DFT results

single Pt atom on freestanding 1T-HfSe₂ monolayer with one Se vacancy in the top Se layer
functional: r²SCAN+rVV10
remark: not checked against measurements; leaving the opening costs more
permeation barrier through the sheet from the upper side, relative to the adsorption site where the atom lands: 2.11 eV
ΔE‡ for upward passage through the sheet, relative to the landing site on the lower face: 0.44 eV

pyridine adsorbed on Si0.5Ge0.5(100)-(2×1), with one Cl on each dimer atom, coverage 0.82 per nm², intact
functional: HSE06-D3//r²SCAN+rVV10
remark: not checked against measurements; one random arrangement of the alloy; a bond of the surface opens
electronic adsorption energy ΔE_ads, exothermic negative: -0.58 eV

gaseous PtOCl, name: chlorooxoplatinum
functional: B2GP-PLYP-D3(BJ)//ωB97X-D3(BJ)
remark: not checked against measurements
anion vertical electron detachment energy (VEDE): 3.98 eV

(111)-oriented TiN with O on every N site of the next growth layer and H attached to one of every three such O atoms, Cl atom (bonded to Ti of the surface) of reacted ClF3 (split into Cl (on Ti), 2 × F (on Ti) and HF (with H from the slab, with no bond to the surface)), 1.08 nm⁻² coverage
functional: PBEsol ΔSCF on r²SCAN+rVV10 geometries
remark: its lab check passed, but had no case like this; an idealized termination; other products may be lower
Cl 2p3/2 core-level binding energy relative to E_F (calibrated against one experimental peak): 197.83 eV

gas-phase dissociative electron attachment e⁻ + SiCl3(acac) → SiCl2(acac)⁻ (rearranged) + Cl, acac: acetylacetonato
functional: PBE0-D3(BJ)//ωB97X-D3(BJ)
remark: not checked against measurements
reaction threshold energy from thermochemistry at 0 K: 1.81 eV

SiCl₄ adsorbate on Si(111) with a complete Si–F termination layer, molecularly adsorbed at 0.87 per nm²
functional: r²SCAN+rVV10
remark: an idealized termination
Bader charge on the adsorbate (net, positive for electron loss): 0.03 e
vacuum level shift ΔE_vac due to adsorption: 0.01 eV

hydroxylated α-Al2O3(0001), with 5.1 terminal OH and 5.1 bridging OH per nm², band of the bend of OH bonded to three Al (the lower in wavenumber of 2 such; 7 modes per cell), 1.4 nm² cell
functional: r²SCAN+rVV10
remark: not checked against measurements
infrared intensity I_⊥ (per cell, field perpendicular to the surface plane): 20 km/mol

Ru2Al3 (I4/mmm), antisite disorder, long-range order parameter 0.00, where 1 is ordered and 0 random
functional: GGA-PBEsol
remark: the lattice partly rebuilt itself on relaxing; a cell changed shape, which a film might not allow
RMS atomic displacement from lattice sites: 0.43 Å
largest principal strain against the perfect crystal at equal volume (in any cell, uncertain by up to 2 points): 5.7 %

Y-substituted Al₀.₈₃Sc₀.₁₇N in the rocksalt structure (Y cation-site fraction 4.17%), fully relaxed, single Al₃₈Sc₈Y₂N₄₈ SQS
functional: GGA-PBEsol
remark: the same calculation in r2SCAN+rVV10 missed its lab check
relative energy with respect to the wurtzite phase: 153.8 meV per formula unit

bare Cu(111), reaction Ru(dmbd)(CO)3 → Ru(CO)3* + dmbd* (Ru(dmbd)(CO)3 = tricarbonyl(2,3-dimethylbutadiene)ruthenium) at a full inhibitor layer of ethanol (bound by EtOH → C2H5O* + ½ H2; 4.7 per nm²), less one molecule per cell,, 1.48 nm² cell, gas at 10 Pa
functional: transition-state theory on optB88-vdW//r²SCAN+rVV10
remark: not checked against measurements; a by-product's leaving isn't counted; from a constrained structure, not a true saddle; the inhibitors move aside, over an unknown barrier; the product can fall back, so it assumes a further step that takes 1 s; with estimated vibrations
log10 of the net rate per site in s⁻¹ at 150 °C, ignoring competing reactions: -4.5
log10 of the net rate per site in s⁻¹ at 250 °C, ignoring competing reactions: -6.3
log10 of the net rate per site in s⁻¹ at 350 °C, ignoring competing reactions: -7.6

V–Kr pair (neutral atoms, isolated), lowest state found, φ defined by V(r) = (Z_1Z_2e²/4πε_0r)φ(r)
functional: scalar-relativistic r²SCAN
remark: not checked against measurements; r2SCAN's free V atom has a configuration that isn't the lowest in CCSD(T)
screening function φ(0.9 Å): 0.0148
screening function φ(1 Å): 0.0106
screening function φ(1.1 Å): 0.00771
screening function φ(1.2 Å): 0.00567
screening function φ(1.3 Å): 0.00416
screening function φ(1.4 Å): 0.00305

amorphous SiO2 with 4.1 OH per nm², reaction O-H* + HfCp(NMe2)3 → O-Hf(C5H5)(NMe2)2* + HNMe2 (HfCp(NMe2)3 = (cyclopentadienyl)tris(dimethylamido)hafnium) at a full inhibitor layer of trimethoxy(propyl)silane (bound by Si(nPr)(OMe)3 + H* → SiC5H13O2* + CH4O; 2.8 per nm²), 1.45 nm² cell
functional: HSE06-D3(BJ)//r²SCAN+rVV10
remark: not checked against measurements; one patch of a glass that a learned potential made; the slab has a lower form
reaction energy between isolated reactants and isolated products: 1.28 eV

Al(CH₃)₃F(ads) → Al(CH₃)₃(ads) + F(ads) on Al-terminated RuAl(100)
functional: r²SCAN+rVV10//rev-vdW-DF2
remark: the same calculation in rev-vdW-DF2 missed its lab check
forward barrier E_a,fwd, referenced to the adsorbed reactant: 0.59 eV

cubic trinickel silicide (Ni₃Si) (Pm-3m), carbon trapped by the silicon vacancy
functional: PBEsol on rescaled r²SCAN geometries
remark: not checked against measurements
log10 of the vacancy concentration per host atom required to trap 50% of the C at 100 °C: -13.3
log10 of the vacancy concentration per host atom required to trap 50% of the C at 400 °C: -8.2
log10 of the vacancy concentration per host atom required to trap 50% of the C at 800 °C: -5.9

HMe-amd adsorbed on Ni(111), HMe-amd: N,N'-dimethylacetamidine
functional: optB88-vdW//rev-vdW-DF2
remark: the same calculation in rev-vdW-DF2 missed its lab check on binding energies
Gibbs adsorption energy within the harmonic approximation at 200 °C and 10 Pa: -0.09 eV
Gibbs adsorption energy within the harmonic approximation at 300 °C and 10 Pa: 0.23 eV
Gibbs adsorption energy within the harmonic approximation at 400 °C and 10 Pa: 0.54 eV

amorphous HfF4, reaction Hf(CO)* + 4 F* → Hf vacancy + HfF4(CO)(g) at a top Hf atom (originally bonded to 6 F), 1.39 nm² cell
functional: r²SCAN+rVV10
remark: not checked against measurements; one site of one small amorphous model
desorption energy of the volatile etch product: 3.20 eV

Na–Pt pair (neutral atoms, isolated), lowest-energy state found, μ > 0 for Pt(δ+) polarity
functional: scalar-relativistic r²SCAN
dipole moment at R = 0.6 Å: 0.69 D
dipole moment at R = 0.7 Å: 1.25 D
dipole moment at R = 0.8 Å: -2.56 D
dipole moment at R = 0.9 Å: -2.53 D
dipole moment at R = 1 Å: 2.44 D
dipole moment at R = 1.1 Å: 2.09 D

β-gallium sesquioxide, interstitial Ca atom, in the most stable geometry along its diffusion pathway
functional: r²SCAN
remark: a rival form or path lies close; not checked against measurements
relaxation volume of the defect with charge +2, electron chemical potential at the VBM: 18.5 Å3
relaxation volume (charge state +2, electron reservoir at the CBM): 32.9 Å3

monoclinic hafnium(IV) oxide, interstitial Co atom, net magnetization 1 μB (q = 0), 0 μB (q = -1)
functional: DD-r²SCAN
remark: such values missed their lab check
reorganisation energy λ for q = 0, starting at the q = -1 equilibrium geometry: 0.94 eV
HR factor, q = 0, starting at the q = -1 geometry: 30
ħω_eff, charge state q = 0, along the 0/-1 configuration coordinate: 24 meV
reorganisation energy λ for q = -1, starting at the q = 0 equilibrium geometry: 0.89 eV
HR factor, q = -1, starting at the q = 0 geometry: 29
ħω_eff, charge state q = -1, along the 0/-1 configuration coordinate: 24 meV

polar Pca2₁ phase of ZrO₂ with 6.25 cat.% Sc and compensating vacancies on 1.56% of O sites, fully relaxed, single Zr₃₀Sc₂O₆₃ SQS
functional: GGA-PBEsol
remark: not checked against measurements
average high-frequency dielectric constant ε_∞: 5.45

a free-standing (110) film of 16 cation layers cut from rock salt (Fm-3m) AlN, bare
functional: r²SCAN+rVV10
remark: not checked against measurements
out-of-plane distance between metal-ion layers 1 and 2, numbered from each free surface and averaged over the two: 1.202 Å
out-of-plane distance between metal-ion layers 2 and 3, numbered from each free surface and averaged over the two: 1.552 Å
out-of-plane distance between metal-ion layers 3 and 4, numbered from each free surface and averaged over the two: 1.375 Å
out-of-plane distance between metal-ion layers 4 and 5, numbered from each free surface and averaged over the two: 1.449 Å
out-of-plane distance between metal-ion layers 5 and 6, numbered from each free surface and averaged over the two: 1.415 Å
out-of-plane distance between metal-ion layers 6 and 7, numbered from each free surface and averaged over the two: 1.430 Å

gas-phase dissociation Mo(acac)⁻ → Mo⁻ + acac, acac: acetylacetonato
functional: ωB97M-V//ωB97X-D3(BJ)
remark: not checked against measurements; a ground state's spin is unsure; spin-contaminated
ΔE of dissociation at 0 K: 3.22 eV

a-InGaZnO₄:H_i, averaged across 8 hydroxyl sites whose O is coordinated to 1 In and 1 Ga
functional: HSE
remark: a learned potential made the glass; not checked against measurements
lowest single-step proton hopping barrier between O atoms, charge state +1: 0.68 eV

the reaction MoOF4(g) + 5/2 SiH(CH3)3(g) → Mo(s) + 2 SiF(CH3)3(g) + 1/2 SiF4(g) + CO(g) + 5/2 H2(g) + 1/2 CH4(g)
functional: r²SCAN+rVV10//rev-vdW-DF2
remark: this method missed its lab check, putting depositions too far uphill
ΔE_rxn (electronic): -1.76 eV
free energy of reaction, ΔG_r, at 200 °C and a partial pressure of 1 bar for each gas: -3.76 eV
free energy of reaction, ΔG_r, at 300 °C and a partial pressure of 1 bar for each gas: -4.11 eV
free energy of reaction, ΔG_r, at 400 °C and a partial pressure of 1 bar for each gas: -4.46 eV

tetragonal Ge₃IrLa (I4mm), r2SCAN-relaxed structure
functional: PBEsol + Boltzmann transport with a constant mean free path
remark: the same calculation in r2SCAN missed its lab check
ordinary low-field Hall coefficient R_H for B ∥ a at 295 K (negative for electrons): 2.13 ×10⁻¹⁰ m³/C
ordinary Hall coefficient R_0 in the low-field limit (T = 295 K, H ∥ c, negative for electrons): 1.30 ×10⁻¹⁰ m³/C
direction-averaged ordinary low-field Hall coefficient R_H at 295 K (negative for electrons): 1.85 ×10⁻¹⁰ m³/C

the product complex of the gas-phase protolysis Ir(acac)(CO)2 + H2O2 → Ir(OOH)(CO)2 + Hacac, singlet; Hacac: acetylacetone (enol), acac: acetylacetonate
functional: ωB97X-D3(BJ)
entropy change from the isolated reactants at 298 K and 1 bar: -145.8 J/(mol K)
sum of Hirshfeld atomic charges Σq over the fragment from reactant 1: 0.15 e

an adlayer of CN on Ir(211), 1.09 nm² cell
functional: RPBE//rev-vdW-DF2
average formation energy per adsorbate at a coverage of 0.9 nm⁻², relative to gas-phase CH₄, NH₃ and H₂: 2.32 eV
average formation energy per adsorbate at a coverage of 2.7 nm⁻², relative to gas-phase CH₄, NH₃ and H₂: 2.27 eV
average formation energy per adsorbate at a coverage of 4.6 nm⁻², relative to gas-phase CH₄, NH₃ and H₂: 2.48 eV
average formation energy per adsorbate at a coverage of 5.5 nm⁻², relative to gas-phase CH₄, NH₃ and H₂: 2.59 eV
average formation energy per adsorbate at a coverage of 6.4 nm⁻², relative to gas-phase CH₄, NH₃ and H₂: 2.69 eV
average formation energy per adsorbate at a coverage of 8.2 nm⁻², relative to gas-phase CH₄, NH₃ and H₂: 2.84 eV

HfI₄-adsorbed hydroxylated anatase TiO₂ (001) surface, 4.7 terminal OH groups/nm², molecularly adsorbed at 0.78 per nm²
functional: rev-vdW-DF2//r²SCAN+rVV10
remark: not checked against measurements; the real surface's reconstruction is left out
electronic adsorption energy ΔE_ads, exothermic negative: -1.04 eV

C-doped m-ZrO₂ (P21/c), 12.5 cat% C, fully relaxed, single Zr₂₈C₄O₆₄ SQS
functional: GGA-PBEsol
remark: not checked against measurements
shortest lattice parameter of the pseudocubic cell: 5.145 Å
middle pseudocubic lattice parameter: 5.202 Å
longest pseudocubic lattice parameter: 5.335 Å

amorphous In-Ga-Zn oxide (In:Ga:Zn = 3:1:2), In atom (bonded to 5 O; to 6 O without the defect; 3.59 Å from the defect) at an O vacancy (charge +2; the missing O was bonded to 3 In and 1 Zn; nearest metals Zn at 1.9 Å, In at 2.3 Å, In at 2.4 Å, In at 2.6 Å and In at 3.4 Å)
functional: HSE06 on r²SCAN geometries
remark: such values missed their lab check, which had only other elements; a learned potential made the glass; includes a lasting rearrangement of the glass
QCC C_Q for In-115: -204 MHz

reaction WH₂Cl₃(g) → WHCl₃(g) + H(g)
functional: ωB97M-V//ωB97X-D3(BJ)
remark: not checked against measurements; a structure keeps a stray imaginary mode
0 K bond dissociation energy: 2.13 eV

thermal ALD of TiSi2 on Si-terminated C54-TiSi2(111) from Ti(N(CH3)2)4, then SiH4, then H2, doses: 10 Pa for 2 s then 100 Pa for 10 s then 100 Pa for 10 s, with 5 s purges
functional: a mean-field microkinetic model on rev-vdW-DF2 (worse than guessing on published processes)
remark: this model missed its lab check; growth from the precursor alone may be false; the model has no sink for the precursor's carbon, so any that stays limits growth; saturation is unsure, as dense layers rebuild the surface; no growth of TiSi2, with solid SiC favoured; that may be false, as this functional puts deposition too far uphill
net Si GPC at 100 °C: 0.00 atoms/nm²
net Ti GPC at 100 °C: 0.00 atoms/nm²
net Si GPC at 200 °C: 0.00 atoms/nm²
net Ti GPC at 200 °C: 0.00 atoms/nm²